r2SCAN gives the recoil ejection of MoH from the surface of initially bare Mo(110), then modified (added H: 21.5 per nm²) (kick along the outward normal to the group MoH as a whole with ligands that it shared with its neighbours, which has 10 Mo-Mo, 3 Mo-H and 1 H-Mo bonds to the surface and whose Mo lies 1.17 Å below the highest atom, 0.84 nm² cell at 0 K) a mean Bader charge on the bonded H neighbors before the kick of -0.30 e and a mean Bader charge on the bonded Mo neighbors before the kick of 0.27 e.